Calculated properties

compound	space group	method	Fröhlich αh	large hole polaron binding energy [meV]	average energy of the polar LO modes [meV]	static dielectric constant ε0 in the Fröhlich polaron model
K2HgSnSe4	I-42m	r²SCAN+rVV10	2.06	41.5	19	10.5